Simulation summary

Q: What does r2SCAN give for monoclinic ordered Hg$_{0.2}$Cd$_{0.8}$O [C2/m]?
A: The avg. on-site spring constant k of Hg is 111 N/m, the avg. on-site spring constant k of Cd is 126 N/m and the avg. on-site spring constant k of O is 93 N/m.

Task: estimate the HSE06 + spin-orbit coupling result for holes in rhombohedral LiSe$_{2}$Y [R$\bar{3}$m].
Answer: thermopower at 300 K for a doping level of 1e+18 cm⁻³ 508 μV/K, thermopower at 300 K for a doping level of 1e+19 cm⁻³ 312 μV/K, thermopower at 300 K for a doping level of 1e+20 cm⁻³ 139 μV/K and thermopower at 300 K for a doping level of 1e+21 cm⁻³ 40 μV/K

Task: estimate the r2SCAN result for tetragonal ClOSm [P4/nmm] (300 K).
Answer: median free path ℓ of the phonons that carry heat 11 nm, κ-weighted median phonon speed 2.6 km/s and median phonon scattering time for heat-carrying modes 4.8 ps

Q: What does r2SCAN give for orthorhombic Al$_{2}$B$_{2}$Ru$_{3}$ [Cmmm]?
A: The plasma energy ħω_p along a is 4.2 eV, the Drude plasma frequency along b is 3.2 eV and the c-axis plasma frequency is 4.5 eV.